{"compound": "VMo2S4", "space_group": "P-1", "system": "W substituting for Mo, 1 in 8", "method": "DFT (PBEsol)", "substitution energy [eV]": 0.41}
{"compound": "Al4CuRh3", "space_group": "Pmmm", "system": "Li atom occupying a Cu lattice site, 1/4 substitution", "method": "r2SCAN meta-GGA", "substitution energy [eV]": -0.04}
{"compound": "PdRhSrP2", "space_group": "I-4m2", "system": "Li atom occupying a Pd lattice site, 1/5 substitution", "method": "r2SCAN meta-GGA", "substitution energy [eV]": -0.38}
{"compound": "Na2H4NiSe2O10", "space_group": "P-1", "system": "P atom occupying an O lattice site (site 4 of 5), 1/20 substitution", "method": "HSE06 hybrid DFT", "substitution energy [eV]": 4.57}